AM05 run on Fe1 Hf1 Ni6 (space group P4/mmm), -1% uniaxial strain along [001] finished: electronic density of states near the Fermi level (within about 0.2 eV) = 0.541 states/eV per atom, degree of spin polarisation around EF = -31.13 %, largest atomic spin magnetic moment = 2.969 μ_B
HISS run on Ge2 Np1 Pt2 (space group I4/mmm) (remark: not the ground state; doubtful: it relaxed to a cell whose proportions differ from the given one's by over 8%) finished: electronic density of states near the Fermi level (within about 0.2 eV) = 0.437 states/eV per atom, degree of spin polarisation around EF = -12.21 %, largest atomic spin magnetic moment = 3.953 μ_B
HSE run on La2Sc4As2S (space group Cm) finished: electronic density of states near the Fermi level (within about 0.2 eV) = 0.609 states/eV per atom
MS2 run on Hf1 Se6 Sn1 Ta1 (space group Cm), at 4.5 GPa finished: electronic density of states near the Fermi level (within about 0.2 eV) = 0.226 states/eV per atom
WC run on Cu7 Rh1 (space group Fm-3m) finished: electronic density of states near the Fermi level (within about 0.2 eV) = 0.469 states/eV per atom
r2SCAN+D3(BJ) run on Ca1 Ge1 Zn1 (space group P63/mmc) finished: electronic density of states near the Fermi level (within about 0.2 eV) = 0.185 states/eV per atom
r2SCAN-L run on Ag1 Al6 Co2 Cu1 (space group P3m1), at 12 GPa finished: electronic density of states near the Fermi level (within about 0.2 eV) = 0.338 states/eV per atom
HSEsol run on Ba1 Pt2 Sr1 Zn3 (space group Cm), on the lattice of BaSrPt2Al3 finished: electronic density of states near the Fermi level (within about 0.2 eV) = 0.442 states/eV per atom
GGA-PBEsol run on Al1 Ca2 Ir2 (space group Immm), -0.75% uniaxial strain along [001] finished: electronic density of states near the Fermi level (within about 0.2 eV) = 0.429 states/eV per atom, E_strain = 0.394 meV/atom, stress along the uniaxial loading direction (positive for tension) = -0.825 GPa
WC run on FeRhPtNi (space group Pmmm) finished: electronic density of states near the Fermi level (within about 0.2 eV) = 0.843 states/eV per atom, mean carrier speed at the Fermi energy = 3.311 10⁵ m/s, degree of spin polarisation around EF = 9.87 %, largest atomic spin magnetic moment = 3.044 μ_B
PBEsol+SOC run on Au1 Cu1 Fe2 O4 (space group P-6m2) finished: electronic density of states near the Fermi level (within about 0.2 eV) = 1.005 states/eV per atom, largest atomic spin magnetic moment = 3.618 μ_B, maximum absolute site-resolved orbital moment m_orb = 0.043 μ_B
r²SCAN run on Ge1 Hf1 Nb1 Si1 (space group P21/m) finished: electronic density of states near the Fermi level (within about 0.2 eV) = 0.394 states/eV per atom